DFT results

Task: estimate the r²SCAN result for an O atom (bonded to 1 In, 1 Ga and 1 Zn; 3.05 Å from the defect) at interstitial H (charge -1; as a hydroxyl; nearest metals Ga at 2.4 Å, Zn at 2.5 Å, Ga at 3.1 Å, Ga at 3.6 Å and Zn at 3.6 Å) in InGaZnO4 (amorphous, low density, 5.24 g/cm³) (remark: such values missed their lab check; a learned potential made the glass; it may ionize in a larger cell; metals trap two of the electrons, and in HSE06 such forms are almost never as stable as charge +1; includes a lasting rearrangement of the glass).
Answer: ¹⁷O QCC (C_Q) 5.58 MHz and asymmetry parameter of the nuclear quadrupole interaction 0.28